Computed values

Q: What does DFT-r2SCAN give for Hf2TiNi2Pd2P4 (Pm)?
A: The Ni–P nearest-neighbor distance is 2.27 Å, the Pd–P nearest-neighbor distance is 2.40 Å, the Ti–P nearest-neighbor distance is 2.40 Å and the Hf–P nearest-neighbor distance is 2.60 Å.

Task: estimate the DFT-r2SCAN result for Ba3Pd2Sn2 (Pbcm).
Answer: Pd–Sn nearest-neighbor distance 2.81 Å, Ba–Pd nearest-neighbor distance 3.17 Å and Ba–Sn nearest-neighbor distance 3.39 Å